Calculated properties

SiMe3F adsorbed on bare monoclinic HfO2(-111), coverage 0.76 per nm², intact; r2SCAN+rVV10 (remark: at best metastable, as a reacted form is lower in r2SCAN+rVV10); net Bader charge on the adsorbate 0.01 e; vacuum level shift on adsorption -0.88 eV
SiH3SiH2 on Si-terminated CoSi2(111) with 1.8 preadsorbed PF3 per nm², 1.12 nm² cell; rev-vdW-DF2 (remark: an adsorbed state may be short-lived); net Bader charge on the adsorbate -0.08 e; work function change on adsorption -0.34 eV; highest harmonic wavenumber of the adsorbate 2172 cm-1
surface-bound CH2CHC on silicon-terminated Mo5Si3(110); rev-vdW-DF2; net Bader charge on the adsorbate -1.72 e; work function change on adsorption (one adsorbate per 1.01 nm²) -0.34 eV; highest harmonic wavenumber of the adsorbate 3008 cm-1
Al(iPr-amd)(CH3) adsorbed on Al/Cu-terminated η2-CuAl(001) (axes b < c < a), iPr-amd: N,N'-diisopropylacetamidinate; rev-vdW-DF2; net Bader charge on the adsorbate -1.03 e; work function change on adsorption (one adsorbate per 1.48 nm²) -0.64 eV; highest harmonic wavenumber of the adsorbate 3048 cm-1
PH3/α-Al2O3(0001), hydroxylated (terminal OH: 5.1 nm⁻², bridging OH: 5.1 nm⁻²), coverage 0.73 per nm², intact; r2SCAN+rVV10; net Bader charge on the adsorbate 0.06 e; vacuum level shift on adsorption -0.23 eV
TiCl/Ti5Si3(0001) with mixed Si/Ti termination; rev-vdW-DF2; net Bader charge on the adsorbate 0.38 e; work function change on adsorption (one adsorbate per 1.44 nm²) -0.08 eV; highest harmonic wavenumber of the adsorbate 307 cm-1
Sc(MeCp)3 adsorbed on Al/Sc-terminated Al3Sc(111) precovered with 6.9 H per nm², 2.03 nm² cell; rev-vdW-DF2 (remark: the surface itself rearranges; the search may have missed a lower arrangement of the layer); net Bader charge on the adsorbate -0.14 e; work function change on adsorption -1.05 eV; highest harmonic wavenumber of the adsorbate 3156 cm-1
CHC* on tetragonal MoSi2(110) (Mo/Si termination); rev-vdW-DF2; net Bader charge on the adsorbate -1.71 e; work function change on adsorption (one adsorbate per 1.25 nm²) -0.01 eV; highest harmonic wavenumber of the adsorbate 2953 cm-1
MeOH adsorbed on Ge(111), with one H on each top Ge atom, coverage 0.80 per nm², intact; r2SCAN+rVV10; net Bader charge on the adsorbate -0.02 e; vacuum level shift on adsorption -0.06 eV
CH3NH/RuAl(110) with mixed Al/Ru termination; rev-vdW-DF2; net Bader charge on the adsorbate -0.34 e; work function change on adsorption (one adsorbate per 1.01 nm²) -0.52 eV; highest harmonic wavenumber of the adsorbate 3334 cm-1
adsorbed CH2 on Ru(0001) with preadsorbed O at 11.8 atoms/nm², 1.02 nm² cell; rev-vdW-DF2; net Bader charge on the adsorbate -0.24 e; work function change on adsorption -0.31 eV; highest harmonic wavenumber of the adsorbate 2976 cm-1
MoCl5 adsorbed on hydroxylated β-Ga2O3(010), with 5.8 terminal OH and 5.8 bridging OH per nm², coverage 0.73 per nm², intact; r2SCAN+rVV10 (remark: at best metastable, as a reacted form is lower in r2SCAN+rVV10; a bond of the surface opens); net Bader charge on the adsorbate -0.51 e; vacuum level shift on adsorption 0.94 eV; magnitude of the adsorbate's Hirshfeld spin moment 1.02 μB
atomic F adsorbed on Si-terminated tetragonal WSi2(112) precovered with 12.1 O per nm², 1.24 nm² cell; rev-vdW-DF2 (remark: the surface itself rearranges; the layer rearranges into a higher form than its reference, and a lower one may exist; may include a further rebuilding of the surface); net Bader charge on the adsorbate -0.84 e; work function change on adsorption -0.19 eV; highest harmonic wavenumber of the adsorbate 707 cm-1
AlMe2(OiPr) adsorbed on Si(100)-(2×1), with one NH2 and one H on each dimer, and every NH2 on the same side of the row, coverage 0.85 per nm², intact; r2SCAN+rVV10; net Bader charge on the adsorbate -0.01 e; vacuum level shift on adsorption 0.62 eV
NF3 adsorbed on a free monolayer of WSe2, coverage 0.66 per nm², intact; r2SCAN+rVV10; net Bader charge on the adsorbate -0.02 e; vacuum level shift on adsorption 0.04 eV
adsorbed CH3CH2I on Mo(110) with preadsorbed Br at 5.3 atoms/nm², 1.12 nm² cell; rev-vdW-DF2; net Bader charge on the adsorbate -0.06 e; work function change on adsorption -0.56 eV; highest harmonic wavenumber of the adsorbate 3067 cm-1
Hf(NMe2)4 adsorbed on fluorinated hexagonal La2O3(0001), with 15.0 F per nm², coverage 0.83 per nm², intact; r2SCAN+rVV10 (remark: one of several forms of this termination; the surface is metastable, as it has a lower form); net Bader charge on the adsorbate 0.19 e; vacuum level shift on adsorption -0.78 eV
W(NtBu)2(NMe2)2 adsorbed on bare TiN(111), ending in Ti, coverage 0.68 per nm², intact; r2SCAN+rVV10 (remark: partly dissociated, with a bond stretched by over 18%; may include a change of the slab's magnetic state; the slab's magnetism is unchecked; the slab's magnetism is probably much exaggerated; at best metastable, as a reacted form is lower in r2SCAN+rVV10); net Bader charge on the adsorbate -3.15 e; work function change on adsorption -1.61 eV; magnitude of the adsorbate's Hirshfeld spin moment 0.69 μB
H2O/Rh(111) with 1.9 EtCp nm⁻² preadsorbed, 1.57 nm² cell; rev-vdW-DF2; net Bader charge on the adsorbate -0.07 e; work function change on adsorption 0.11 eV; highest harmonic wavenumber of the adsorbate 3701 cm-1
SiHCl2(ads) on the mixed Ni–Si termination of NiSi(010) (unit cell edges b < a < c); rev-vdW-DF2 (remark: some starts fell apart, so it may be short-lived); net Bader charge on the adsorbate -0.57 e; work function change on adsorption (one adsorbate per 1.16 nm²) 0.19 eV; highest harmonic wavenumber of the adsorbate 2139 cm-1
ScCp2 adsorbed on Sc/Si-terminated ScSi(010) (axes c < a < b); rev-vdW-DF2; net Bader charge on the adsorbate -0.51 e; work function change on adsorption (one adsorbate per 1.6 nm²) -0.13 eV; highest harmonic wavenumber of the adsorbate 3156 cm-1
N2H4/Ir(111) with 1.2 EtCp nm⁻² preadsorbed, 1.61 nm² cell; rev-vdW-DF2; net Bader charge on the adsorbate 0.21 e; work function change on adsorption -0.19 eV; highest harmonic wavenumber of the adsorbate 3378 cm-1
CoCp(CO)2 adsorbed on 4H-SiC(0001), with one H on each top Si atom, coverage 1.02 per nm², intact; r2SCAN+rVV10; net Bader charge on the adsorbate -0.01 e; vacuum level shift on adsorption -0.40 eV
SiF4 on the fluorinated anatase TiO2(101) surface, terminal F 5.2 nm⁻², bridging F 5.2 nm⁻², coverage 0.86 per nm², intact; r2SCAN+rVV10; net Bader charge on the adsorbate 0.00 e; vacuum level shift on adsorption -0.01 eV